Calculated properties

anatase TiO2 with 1 Hf for Ti in 8 formula units, (101) film at 0% biaxial strain, space group P-42m, the ideal anatase cell's axes by GGA-PBEsol (remark: the same calculation in r2SCAN+rVV10 missed its lab check; r2SCAN+rVV10 missed a lab check of how strain shifts anatase's soft mode) -> soft-mode frequency (E ∥ a) 88 cm-1, soft-mode wavenumber along b 88 cm-1, soft TO mode frequency for E ∥ c 294 cm-1, soft-mode fraction of the ionic dielectric constant along a 0.36, proportion of the ionic dielectric response along b arising from the soft phonon 0.33, soft-mode fraction of the ionic dielectric constant along c 0.42
perovskite-structured SrTiO3, coherently strained (001) film, biaxial ε∥ = -1%, I4cm symmetry, referred to pseudocubic axes with b ≥ a by GGA-PBEsol (remark: the same calculation in r2SCAN+rVV10 missed its lab check; functionals disagree on how polar it is; the cell is polar, so this may be a frozen ferroelectric's response; r2SCAN+rVV10 missed a lab check of how strain shifts anatase's soft mode; omits the quantum motion that keeps real SrTiO3 non-polar) -> soft-mode frequency (E ∥ a) 58 cm-1, soft-mode wavenumber along b 57 cm-1, soft TO mode frequency for E ∥ c 122 cm-1, soft-mode fraction of the ionic dielectric constant along a 0.29, proportion of the ionic dielectric response along b arising from the soft phonon 0.31, soft-mode fraction of the ionic dielectric constant along c 0.40
rutile TiO2 with 1 Ti replaced by Sn in a supercell of 8 formula units, (110) epi layer, fully strained to SnO2, sp. gr. Cm, ideal rutile cell setting, a ≤ b by r2SCAN+rVV10 (remark: this method missed its lab check; the cell is polar, so this may be a frozen ferroelectric's response; r2SCAN+rVV10 missed a lab check of how strain shifts anatase's soft mode; undoped rutile TiO2 comes out much too soft) -> soft-mode frequency (E ∥ a) 197 cm-1, soft-mode wavenumber along b 197 cm-1, soft TO mode frequency for E ∥ c 134 cm-1, soft-mode fraction of the ionic dielectric constant along a 0.23, proportion of the ionic dielectric response along b arising from the soft phonon 0.23, soft-mode fraction of the ionic dielectric constant along c 0.30
perovskite CaHfO3, (111) film at -2% biaxial strain, space group P21/c, pseudocubic axes a ≤ b ≤ c by GGA-PBEsol (remark: the same calculation in r2SCAN+rVV10 missed its lab check; r2SCAN+rVV10 missed a lab check of how strain shifts anatase's soft mode) -> soft-mode frequency (E ∥ a) 87 cm-1, soft-mode wavenumber along b 187 cm-1, soft TO mode frequency for E ∥ c 187 cm-1, soft-mode fraction of the ionic dielectric constant along a 0.24, proportion of the ionic dielectric response along b arising from the soft phonon 0.10, soft-mode fraction of the ionic dielectric constant along c 0.10
rutile TiO2 with 2 Sc for Ti and 2 Sb for Ti in 8 formula units, lowest arrangement found, stress-free, space group C2/m, the ideal rutile cell's axes a ≤ b by r2SCAN+rVV10 (remark: this method missed its lab check; undoped rutile TiO2 comes out much too soft) -> soft-mode frequency (E ∥ a) 117 cm-1, soft-mode wavenumber along b 117 cm-1, soft TO mode frequency for E ∥ c 270 cm-1, soft-mode fraction of the ionic dielectric constant along a 0.11, proportion of the ionic dielectric response along b arising from the soft phonon 0.11, soft-mode fraction of the ionic dielectric constant along c 0.11
TiO2 anatase, I41/amd, stress-free, parent anatase axes with a ≤ b by DFT-LDA (remark: the same calculation in r2SCAN+rVV10 missed its lab check) -> soft-mode frequency (E ∥ a) 240 cm-1, soft-mode wavenumber along b 240 cm-1, soft TO mode frequency for E ∥ c 347 cm-1, soft-mode fraction of the ionic dielectric constant along a 0.76, proportion of the ionic dielectric response along b arising from the soft phonon 0.76, soft-mode fraction of the ionic dielectric constant along c 1
anatase polymorph of TiO2 with 2 O-site vacancies and substitution of 4 Ti by Y per 8 formula units, lowest-energy configuration found, relaxed to zero stress, space group C2/c, parent anatase axes with a ≤ b by DFT-LDA (remark: the same calculation in r2SCAN+rVV10 missed its lab check; the anatase cell is probably only metastable; the anatase cell is partly reconstructed) -> soft-mode frequency (E ∥ a) 157 cm-1, soft-mode wavenumber along b 112 cm-1, soft TO mode frequency for E ∥ c 116 cm-1, soft-mode fraction of the ionic dielectric constant along a 0.10, proportion of the ionic dielectric response along b arising from the soft phonon 0.16, soft-mode fraction of the ionic dielectric constant along c 0.33
coherent rutile TiO2/SnO2 multilayer with periodic (001) stacking, 5 and 1 cation planes in turn, stress-free, space group Cmcm, the ideal rutile cell's axes a ≤ b by GGA-PBEsol (remark: the same calculation in r2SCAN+rVV10 missed its lab check; the rutile cell can't hold a distortion that may lower it; undoped rutile TiO2 comes out much too soft) -> soft-mode frequency (E ∥ a) 75 cm-1, soft-mode wavenumber along b 75 cm-1, soft TO mode frequency for E ∥ c 51 cm-1, soft-mode fraction of the ionic dielectric constant along a 0.54, proportion of the ionic dielectric response along b arising from the soft phonon 0.54, soft-mode fraction of the ionic dielectric constant along c 0.76